[DFT-r2SCAN] MgZn3Se4 in P-43m, No. 215, titanium substituting for magnesium (TiMg), ordered alloy (remark: the spin is unsure): unpaired electrons (charge +2) = 0.0, unpaired electrons (charge +1) = 1, unpaired electrons (charge 0) = 2, local moment on the Ti atom (charge +1, in its PAW sphere) = 0.93 μB, local moment on the Ti atom (charge 0, in its PAW sphere) = 1.62 μB
[HSE06 ΔSCF on r²SCAN+rVV10 geometries] beta-Ga2O3 (010) (clean surface), surface Ga atom (bonded to 2 O, and to 2 F of the adsorbate; 0.2 Å below the adsorbate-free surface's top heavy atom) beside reacted NF3 (split into NO (with O from the slab, with no bond to the surface) and 3 × F (on Ga)), surface concentration Γ = 0.73 nm⁻² (remark: its lab check passed, but had no case like this; the surface is metastable, as it has a lower form; other products may be lower): core-level Ga 2p3/2 binding-energy shift (relative to the substrate's own line) = 1.35 eV
[LAK on r²SCAN geometries] amorphous In-Ga oxide (In:Ga = 2:1), In atom (bonded to 6 O; 3.55 Å from the defect) at interstitial H (charge -1; as H on metal; nearest metals Ga at 1.6 Å, In at 2.3 Å, In at 2.9 Å, In at 3.5 Å and In at 3.6 Å) (remark: such values missed their lab check, which had only other elements; a learned potential made the glass; usually not the lowest form at this charge; includes a lasting rearrangement of the glass; the sign means little, as η is near 1): quadrupole coupling C_Q of ¹¹⁵In = -194 MHz
[rev-vdW-DF2] reaction Hf(CH3O)(MeCp)2* → Hf(MeCp)2* + CH3O* on Hf/N-terminated HfN(100): Hf-O distance in the transition state (breaking bond) = 3.56 Å, magnitude of the transition state's imaginary frequency (rigid slab) = 106 cm-1, net Bader charge on the adsorbate in the transition state = -0.80 e, zero-point correction to the forward barrier = -0.06 eV